Computed values

With DFT-r2SCAN, we obtain for Sr2TiMoO6 (Fm-3m) an energy width ΔE of the transparent range above the lowest plasmon resonance of 0.00 eV, a chroma in the L*a*b* color space of 21, a L* value of 30, an a* of 21, a color coordinate b* of -5 and a minimum plasma energy over polarizations of 0.89 eV.